Computed values

Formula  Symmetry  Theory  Remark  Result
Ca4N2S  Cmcm  QSGW  -  minimum direct band gap (QSGW) 3.02 eV
VO2(B)  C2/m  a test of r2SCAN+U's magnetic order (no splitting calculated)  not an altermagnet  average altermagnetic spin splitting (HSE06) 0.000 eV